Calculated properties

Compound, Case, Functional, Remark, "E_f per adsorbate at 12.9 nm⁻² (average, referenced to bulk Mo) [eV]"
atomic Mo adlayer on Si-terminated tetragonal MoSi₂(112), slab area 1.24 × 10⁻¹⁴ cm² per cell, optB88-vdW//rev-vdW-DF2, "not checked against measurements; the surface itself rearranges; at best metastable in rev-vdW-DF2; lies above a mixture of thinner and denser layers in rev-vdW-DF2; may be far too high, as forms that rebuild the surface were set aside", 0.65